Calculated properties

compound, space group, case, theory, remark, result
amorphous In-Zn oxide (In:Zn = 1:3), -, "O atom (neighbours Zn at 1.99 Å (which has 3 O), Zn at 2.02 Å (4 O), In at 2.13 Å (6 O), In at 2.30 Å (6 O)), defect-free, quenched sample 4, 1 eV broadening, energy scale calibrated to ZnO's measured peak", r2SCAN with a full core hole, such values missed their lab check; a learned potential made the glass, O K-edge onset energy (σ = 0.25 Mb) 532.02 eV; intensity-weighted mean energy of the O K-edge absorption (528–548 eV) 538.22 eV; position of the 1st of 2 absorption peaks at the O K edge 534.2 eV; energy of the 2nd of 2 maxima in the oxygen K-edge X-ray absorption spectrum 539.0 eV
rearranged OH-terminated amorphous InGaZnO4 with 6.9 OH/nm² replaced by Cl, -, "periodic surface cell, 1.16 nm² in area", r2SCAN+rVV10, "a rebuilt layer, which a real surface needn't reach; from a provisional projection; one patch of a glass that a learned potential made", "⟨ICOHP⟩ of intact Zn–O back bonds, before modification, surface Zn sites taking up 2 added Cl -1.66 eV; bond-averaged ICOHP for intact back bonds from surface Zn with 2 added Cl to neighboring O, after modification -1.60 eV"
aqueous cleavage of the Si-N bond of Si(SiH3)(NH2)2-NHSiH3 (a cluster model of silicon-rich nitride) by water (helped by H3PO4), -, "3 additional explicit H₂O, etchant at 1 mol L⁻¹, associative reaction path", r2SCAN-D4/SMD//B3LYP-D4, this method missed its lab check, free energy of adduct intermediate IM3 with respect to the isolated reactants at 25 °C -29.0 kJ/mol; Gibbs free energy of the fourth intermediate (adduct) relative to the separated reactants at 25 °C -35.8 kJ/mol; relative free energy ΔG of the Si–N bond-breaking transition state TS5 at 25 °C (separated reactants taken as zero) -30.6 kJ/mol; Gibbs free energy of the product complex relative to the separated reactants at 25 °C -92.4 kJ/mol
gas-phase dissociative ionization e⁻ + InCl2(OPh) → InCl2⁺ + OPh + 2 e⁻, -, -, r2SCAN-D4//ωB97X-D3(BJ), not checked against measurements, 0 K thermochemical threshold energy 10.26 eV
V_O + S near the interface of a-Al2O3 on a-InGa3Zn2O8, -, 0.7 Å into the a-Al2O3 from interface 1, DFT-r2SCAN, one site in one model; not checked against measurements, "E_bind of S (isolated-atom reference, positive = stable against loss of the atom), same charge 0 with and without the atom 5.54 eV"
gaseous CrMe, -, name: methylchromium, PBE0-D3(BJ)//ωB97X-D3(BJ), not checked against measurements, ionization energy without geometry relaxation 7.40 eV; adiabatic IP 7.36 eV; electron affinity at the fixed neutral geometry 0.35 eV; EA_adiab 0.37 eV; VDE of the anion 0.37 eV
"H-adsorbed RhSi(011) (MnP-type, Si-terminated, axes b < a < c)", -, slab area 1.58 × 10⁻¹⁴ cm² per cell, rev-vdW-DF2, lies above a mixture of thinner and denser layers in rev-vdW-DF2, "eΦ at an adsorbate coverage of 2.5 per nm² 5.05 eV; adsorbate Bader charge, averaged over the adlayer, at 2.5 adsorbates/nm² -0.50 e; eΦ at an adsorbate coverage of 5.1 per nm² 5.19 eV; adsorbate Bader charge, averaged over the adlayer, at 5.1 adsorbates/nm² -0.49 e"
"SiClN(CH3)2 adsorbate on NbSi2(10-12), Si-terminated", -, -, rev-vdW-DF2, -, total net Bader charge summed over the adsorbate atoms -0.65 e; ΔΦ upon adsorption (1 adsorbate per 1.53 nm²) -0.39 eV; highest harmonic vibrational frequency of the adsorbate 3032 cm^-1
AlEt3 adsorbed on bare RuAl(110), -, "coverage 1.00 per nm², intact", r2SCAN+rVV10, -, surface preparation energy (distortion to the adsorption geometry) 0.32 eV; energy cost of distorting the adsorbate from its free geometry to its adsorbed geometry 1.58 eV; adsorbate-surface interaction energy E_int at the adsorbed geometry -4.63 eV; Ec^nl contribution to E_ads -0.76 eV
a-SiO2 (4.1 OH/nm²), -, "O atom (in a molecule with no bond to the surface; bonded to H and O; donating an H bond to O; one of 2 alike) of intact adsorbed H2O2, adsorbate coverage of 0.69 per nm²", r2SCAN+rVV10, "one small patch, and a learned potential made the glass; the surface is metastable, as it has a lower form", bonded O–H distance 0.97 Å; d_O-O 1.45 Å; H-bond distance between its own H and the accepting O atom 2.28 Å; vertical distance above the highest heavy atom of the adsorbate-free surface -0.7 Å
wurtzite ZnO, -, "(Vac_{O} + Vac_{O}) complex, most stable geometry for each charge state", DFT-r2SCAN, the pair may not be bound; its two charges lie on unlike sites or axes; not checked against measurements, (2+/0) defect level above the top of the valence band 0.85 eV; rate of change with pressure of ET − EV for the (+2/0) level -72 meV/GPa; pressure coefficient of EC − ε(+2/0) 82 meV/GPa
Ge in place of one Ti atom 4.2 Å below the Al-terminated γ-TiAl(110) surface, -, indices of the four-atom cell, rev-vdW-DF2, -, vertical position of Ge above the clean surface's outermost atoms -4.16 Å; off-site displacement of Ge 0.00 Å; nearest-neighbor Ge–Ti distance 2.63 Å; nearest-neighbor Ge–Al distance 2.87 Å; q_Bader(Ge) -1.22 e; max. host atom displacement 0.20 Å
Ga2O3 in the amorphous state, -, "Ga atom (bonded to 4 O; to 5 O without the defect; 3.34 Å from the defect) at an O vacancy (charge 0; the missing O was bonded to 3 Ga; nearest metals Ga at 1.3 Å, Ga at 1.7 Å, Ga at 3.0 Å, Ga at 3.2 Å and Ga at 3.3 Å)", DFT-r2SCAN, not checked against measurements; a learned potential made the glass; includes a lasting rearrangement of the glass; with the core hole its sign may differ, "initial-state ΔBE(Ga 1s) vs. the Ga mean in the defect-free film 0.33 eV; Ga 1s BE shift (initial state only, same atom, defective minus pristine) 0.12 eV"
α-Al2O3, -, "Sb_{Al} defect, total magnetic moment 1 μB for q = +1 and 0 μB for q = 0", DFT-r2SCAN, one charge is never the lowest (negative U), configuration-coordinate difference ΔQ between the q = +1 and q = 0 equilibrium geometries 2.02 amu^½ Å; maximum atomic displacement between charge states +1 and 0 0.14 Å
gas-phase reaction SeH(NMe2) → Se + HNMe2, -, -, ωB97M-V//PBE0-D3(BJ), not checked against measurements, enthalpy change of the reaction at 298 K 120.8 kJ/mol; Gibbs free energy of reaction at 298 K and 1 bar 82 kJ/mol; Gibbs free energy of reaction at 500 K and 1 bar 57 kJ/mol; Gibbs free energy of reaction at 700 K and 1 bar 32 kJ/mol
O atom loss from gaseous ReO3F to form ReO2F, -, -, ωB97M-V//ωB97X-D3(BJ), not checked against measurements, ΔE_diss(0 K) 5.65 eV
NiTe, "R-3m, rhombohedral", crystal structure from r2SCAN, PBEsol + Boltzmann transport with a constant relaxation time, "the same calculation in r2SCAN missed its lab check on Hall coefficients for a constant mean free path; without dispersion, so weakly bound layers or chains may lie too far apart", "ordinary low-field Hall coefficient RH for B ∥ a at 295 K (negative for electrons) 1.32 ×10⁻¹⁰ m³/C; low-field ordinary Hall coefficient RH at 295 K for B ∥ c 2.95 ×10⁻¹⁰ m³/C; ordinary Hall coefficient R0 in the weak-field limit at 295 K, averaged over directions (negative for electron-like carriers) 1.86 ×10⁻¹⁰ m³/C"
wurtzite-type GaN, -, "(0001) film, +1% biaxial strain, homogeneous polarization switching via the h-BN-like structure", DFT (LDA), -, Psp (half the switching charge along c) 132.6 μC cm⁻²
bare Cu(111), -, "tetrakis(tert-butoxo)hafnium adsorbed on a full inhibitor layer of 3-hexyne (bound by hexyne → C6H9* + ½ H2; 2.7 per nm²), 1.48 nm² cell, gas at 10 Pa", transition-state theory on optB88-vdW//r2SCAN+rVV10, "not checked against measurements; the inhibitors move aside, over an unknown barrier; with estimated vibrations", "log10(θ) at adsorption-desorption equilibrium for the intact molecule, 250 °C, reactions ignored -4.6"
reaction Ti(CH3CH(CH3)O)* → Ti(CH3C(CH3)O)* + H* on Si-terminated C54-TiSi2(111), -, -, harmonic transition-state theory on r2SCAN+rVV10//rev-vdW-DF2, "the same calculation in rev-vdW-DF2 missed its lab check on barriers; the barrier may be too low, as DFT didn't follow the whole path; the saddle is mainly another motion than the bond's breaking", "log10(kf/s⁻¹) at 200 °C 2.3; log10(kf/s⁻¹) at 300 °C 4.2; log10(kf/s⁻¹) at 400 °C 5.5; log10 kb (s⁻¹ per site, unit coverages) at 300 °C 8.7"
SiO2 on the polar planes of GaN, -, N atom (bonded to 4 Ga at 1.94 to 2.05 Å; 2.0 Å from the defect's centre; 1.2 Å into the GaN from the interface at the Ga face (0001) of GaN) at a Ga dangling bond (backed by three N) (charge 0; spin moment 1 μB; 0.6 Å into the GaN from the interface at the Ga face (0001) of GaN) in a stack, PBEsol ΔSCF on HSE06 geometries, atoms' shifts narrowly missed their lab check; one small model of the interface; the mean of any spin-split line, ΔEB(N 1s) relative to the same atom in the defect-free system -0.04 eV
third transition state in the aqueous cleavage of the Si-O bond of Si(OH)3-OAl(OH)2(H2O) (a cluster model of a silicate of Al) by water, -, "3 further explicit waters, in pure water, associative path; at this point: Si-O breaks", B3LYP-D4/C-PCM, -, Si–O(leaving group) distance 2.283 Å; imaginary frequency magnitude 141 cm^-1
gas-phase dissociative electron attachment e⁻ + Sn(OtBu)2 → Sn(OtBu)⁻ + OtBu, -, -, r2SCAN-D4//ωB97X-D3(BJ), not checked against measurements, 0 K thermochemical threshold energy 2.39 eV
vacuum-separated ZrO2 (001) slab containing 6 cation planes and constructed from the non-centrosymmetric orthorhombic structure (space group Pca2_1), -, "polar axis: c, cell: 1x2 (53 Å²), adsorbates: OH⁻ (positive face) and H⁺ (negative face), pairs per cell: 1", r2SCAN on r2SCAN+rVV10 geometries, not checked against measurements, energy of the parent bulk crystal relative to the bulk monoclinic (P21/c) phase 50.0 meV per cation
the bcc W(110) / 2 atomic planes of bcc Mo(110) / bcc W(110) junction, -, "listed from the bottom up, strained by up to 0.4%, close-packed rows parallel", LAK + Landauer transport, the same calculation in r2SCAN missed its lab check on sharp joins of pure metals; an idealized interface, RA product 0.188 fΩ m²; average electron reflection coefficient 11.9 %; Landauer conductance per unit area 0.6323 ×10¹⁵ S/m²
HfO2, "P21/c, monoclinic", "monoclinic baddeleyite, a < b < c, β = 100°, under uniaxial compressive stress along [001]", DFT-PBEsol, the structure may change to another form before the highest stress; past the first instability in r2SCAN, true stress in compression at 28% strain 78.0 GPa; true stress in compression at 30% strain 85.0 GPa
"HfO2, tetragonal, S.G. P42/nmc, cation sites 6.25% Gd and 6.25% Nb", -, "fully relaxed Hf28Gd2Nb2O64 supercell, one special quasi-random structure", HSE06 on r2SCAN+rVV10 geometries, "the same calculation in r2SCAN+rVV10 missed its lab check; the tetragonal cell is distorted, and is tetragonal only on average", E − E_Pca2_1 40.2 meV per formula unit
AlN(0001) with 0.75 ML NH2 + 0.25 ML NH3 on the surface Al atoms, -, "reaction N-H* + MoO2Cl2 → N-MoOCl2(OH)*, 1.00 nm² of surface per supercell", rev-vdW-DF2//r2SCAN+rVV10, not checked against measurements; other bonds change too; the polar slab has an unscreened field, "reaction energy before product desorption, relative to the separated reactants, with the surface annealed -0.82 eV"
tetragonal (P42/nmc) Hf0.5Zr0.5O2 with Sc on 6.25% of the cation sites and compensating vacancies on 1.56% of the O sites, -, "clamped to the polar phase's (001) plane at -1% biaxial strain, in its own lowest orientation, one quasi-random Hf15Zr15Sc2O63 cell", DFT-r2SCAN, not checked against measurements, ⟨ε∞⟩ 4.88
P42/mnm SnO2 with [As_Sn] = 1.7×10²¹ cm⁻³ (6.25% of Sn sites), -, "neutral dopants in a periodic supercell, undoped r2SCAN lattice parameters, without SOC", DFT-r2SCAN, not checked against measurements, spectral weight of the band crossing EF after unfolding 57 %; relative As weight in the band's Fermi-surface states 19 %; contribution of the replaced host atom to the band at the Fermi surface before doping 3.2 %
polar orthorhombic (Pca21) HfO2 with Ti on 6.25% of the cation sites, -, "stress-free, one quasi-random Hf30Ti2O64 cell, uniform polarization reversal with oxygen crossing the cation planes, through Pbcm", DFT-PBEsol, not checked against measurements, barrier height for polarization switching 153.3 meV per formula unit; total energy change on polarization reversal with the dopant configuration frozen 0.1 meV per formula unit; Psp (half the switching charge along c) 68.3 μC cm⁻²
Si(001)-2x1:Cl, -, "reaction Si2H6(g) + Cl* → SiH3* + SiH3Cl(g) (exchange with a surface group; the two bonds swap partners) at a surface Si atom, slab model with a 2.36 nm² lateral cell", rev-vdW-DF2//r2SCAN+rVV10, not checked against measurements, "activation barrier relative to the adsorbed state 2.27 eV; transition state energy with respect to the isolated reactants 2.05 eV; Eb,rev referenced to the adsorbed products 2.19 eV"